4H-SiC, substitutional Ge on the Si site (Ge(Si)), 4H structure, uncharged defect at the h site of the Si sublattice, mean over all directions; PBEsol (partly with r2SCAN force constants) + T-matrix and Boltzmann transport (remark: the same calculation in r2SCAN missed its lab check); phonon thermal conductivity at 300 K and a defect density of 1 × 10¹⁷ cm⁻³ 424 W/(m K); 300 K lattice thermal conductivity at a defect density of 1E18 cm-3 415 W/(m K); κL at 300 K with 1 × 10¹⁹ defects/cm³ 355 W/(m K); lattice thermal conductivity κL (300 K, 1e20 defects/cm³) 213 W/(m K); lattice thermal conductivity (LTC) with 1 × 10^21 defects/cm^3 at T = 300 K 93.3 W/(m K)
α-BeO, substitutional C on the Be site (C(Be)), +2 charge state, 1 × 10²⁰ defects per cm³, excluding scattering by free carriers, isotropic average; HSE06 (partly with r2SCAN force constants) + T-matrix and Boltzmann transport (remark: the same calculation in r2SCAN missed its lab check on dopants that give free carriers); phonon thermal conductivity at 300 K with the defect's mass mismatch but unchanged force constants 371 W/(m K)
wurtzite AlN in P63mc, H on N's site, neutral, H relaxed off the site, like an interstitial beside a vacancy, 1e20 defects/cm³, averaged over directions; r2SCAN + T-matrix and Boltzmann transport (remark: this method missed its lab check); lattice thermal conductivity at 300 K with a boundary scattering length of 20 nm 27.7 W/(m K); lattice thermal conductivity at 300 K with a boundary scattering length of 100 nm 53.8 W/(m K); lattice thermal conductivity at 300 K with a boundary scattering length of 1000 nm 83.9 W/(m K)
diamond (C), substitutional N impurity (N(C)), -1 charge state, 1 × 10²⁰ defects per cm³, excluding phonon scattering by free carriers; HSE06 (partly with r2SCAN force constants) + T-matrix and Boltzmann transport (remark: the same calculation in r2SCAN missed its lab check on dopants that give free carriers; from a small supercell, whose images affect the defect strongly); lattice thermal conductivity at 300 K with a boundary scattering length of 20 nm 68.0 W/(m K); lattice thermal conductivity at 300 K with a boundary scattering length of 100 nm 203 W/(m K); lattice thermal conductivity at 300 K with a boundary scattering length of 1000 nm 481 W/(m K)